- Zr2AuAg (No. 139): HSE12 density of states within about 0.2 eV of the Fermi level 0.847 states/eV per atom, mean Fermi velocity 5.787 10⁵ m/s
- LaZn3 (P63/mmc), on the lattice of LaAl3: DFT-PBEsol density of states within about 0.2 eV of the Fermi level 0.873 states/eV per atom
- AlB3P2As2 (No. 156), +2% biaxial strain in the (0001) plane: DFT (LDA) density of states within about 0.2 eV of the Fermi level 0.124 states/eV per atom, energy relative to the unstrained cell 7.983 meV/atom, mean in-plane stress, positive in tension 4.944 GPa
- ZrTaAlC (No. 187): DFT-PBEsol density of states within about 0.2 eV of the Fermi level 0.385 states/eV per atom, shear modulus (Hill average) 109.4 GPa, Young's modulus (Hill average) 269.5 GPa, energy relative to the P63mc structure 9.34 meV/atom, Poisson's ratio (Hill average) 0.232, longitudinal speed of sound in a polycrystal 6.108 km/s
- Fe2NiPd (No. 65), on the lattice of Fe2PtPd: MS0 density of states within about 0.2 eV of the Fermi level 0.718 states/eV per atom, mean Fermi velocity 4.190 10⁵ m/s, spin polarisation near the Fermi level -59.58 %, largest spin moment on one atom 3.113 μB
- AgGaSSe (No. 12), on the lattice of InGaSSe: rVV10 density of states within about 0.2 eV of the Fermi level 0.523 states/eV per atom
- VWRhPt (No. 47), +3% shear strain between [100] and [001]: PBEsol+SOC density of states within about 0.2 eV of the Fermi level 0.576 states/eV per atom, mean Fermi velocity 5.430 10⁵ m/s
- Zr4PdLi (No. 123): DFT-PBEsol density of states within about 0.2 eV of the Fermi level 0.579 states/eV per atom, shear modulus (Hill average) 38.87 GPa, Young's modulus (Hill average) 99.08 GPa, elastic constant C11 150.9 GPa, elastic constant C12 48.45 GPa, elastic constant C13 59.98 GPa
- TiSnTe4 (P3m1), +1.5% biaxial strain in the (0001) plane: TM density of states within about 0.2 eV of the Fermi level 0.499 states/eV per atom
- PtCu2 (No. 225), on the lattice of PtAl2: HSE12s density of states within about 0.2 eV of the Fermi level 0.286 states/eV per atom, mean Fermi velocity 4.444 10⁵ m/s
- TiGeAs (No. 129): LDA (VWN) density of states within about 0.2 eV of the Fermi level 0.399 states/eV per atom
- VW2S4 (C2/m): hybrid DFT (HSE06) density of states within about 0.2 eV of the Fermi level 0.166 states/eV per atom, spin polarisation near the Fermi level -9.05 %, largest spin moment on one atom 2.511 μB
- Nb2N (No. 136): r²SCAN+SOC density of states within about 0.2 eV of the Fermi level 0.660 states/eV per atom
- CuZnAs (No. 63): optB88-vdW density of states within about 0.2 eV of the Fermi level 0.334 states/eV per atom
- MgZnSi (No. 189): r²SCAN-L density of states within about 0.2 eV of the Fermi level 0.281 states/eV per atom
- TiPt4Al (No. 65), +2% biaxial strain in the (001) plane: optB88-vdW density of states within about 0.2 eV of the Fermi level 0.429 states/eV per atom
- HfTiMoAg (No. 99): WC density of states within about 0.2 eV of the Fermi level 0.827 states/eV per atom, mean Fermi velocity 3.663 10⁵ m/s
- Ni2AgZn (No. 123), at 6 GPa: DFT-PBEsol density of states within about 0.2 eV of the Fermi level 0.433 states/eV per atom, mean Fermi velocity 4.890 10⁵ m/s
- W2IrNi (No. 25), -1.5% uniaxial strain along [100]: DFT-PBEsol density of states within about 0.2 eV of the Fermi level 0.644 states/eV per atom, mean Fermi velocity 4.308 10⁵ m/s, energy relative to the unstrained cell 5.001 meV/atom, uniaxial stress, positive in tension -7.661 GPa
- Al2PAs (No. 166), +1.6% biaxial strain in the (0001) plane: hybrid DFT (HSE06) density of states within about 0.2 eV of the Fermi level 0.255 states/eV per atom, energy relative to the unstrained cell 5.372 meV/atom, mean in-plane stress, positive in tension 2.837 GPa
- LaTi2Al4 (No. 139): WC density of states within about 0.2 eV of the Fermi level 1.045 states/eV per atom
- Mo (Im-3m), +0.8% biaxial strain in the (110) plane: hybrid DFT (HSE06) density of states within about 0.2 eV of the Fermi level 0.446 states/eV per atom, mean Fermi velocity 9.547 10⁵ m/s
- WMoRuPt (No. 40): rev-vdW-DF2 density of states within about 0.2 eV of the Fermi level 0.706 states/eV per atom
- Ta4CoSi (No. 97), +0.8% uniaxial strain along [110]: r²SCAN+rVV10 density of states within about 0.2 eV of the Fermi level 0.856 states/eV per atom, energy relative to the unstrained cell 1.034 meV/atom, uniaxial stress, positive in tension 2.535 GPa
- Li3Ru (No. 194), on the lattice of Mg3Ru: DFT (LDA) density of states within about 0.2 eV of the Fermi level 1.037 states/eV per atom, spin polarisation near the Fermi level -68.63 %, largest spin moment on one atom 1.000 μB
- BaAuCuZn (No. 160): WC density of states within about 0.2 eV of the Fermi level 0.523 states/eV per atom, mean Fermi velocity 5.698 10⁵ m/s
- Sc4Ir2Pt (No. 166): BEEF-vdW density of states within about 0.2 eV of the Fermi level 0.539 states/eV per atom
- ZrNiCuAl (P-3m1): SCAN density of states within about 0.2 eV of the Fermi level 0.478 states/eV per atom
- Rh (No. 166): r²SCAN-L density of states within about 0.2 eV of the Fermi level 1.630 states/eV per atom, mean Fermi velocity 3.796 10⁵ m/s, energy relative to the fcc structure 27.56 meV/atom
- Ga3AlN3As (Pm), -1.2% biaxial strain in the (001) plane: vdW-DF-cx density of states within about 0.2 eV of the Fermi level 0.056 states/eV per atom
- Na2WOCl5 (I4mm): DFT-PBEsol density of states within about 0.2 eV of the Fermi level 0.366 states/eV per atom
- TaTi3C2N2 (P3m1): DFT (r2SCAN) density of states within about 0.2 eV of the Fermi level 0.305 states/eV per atom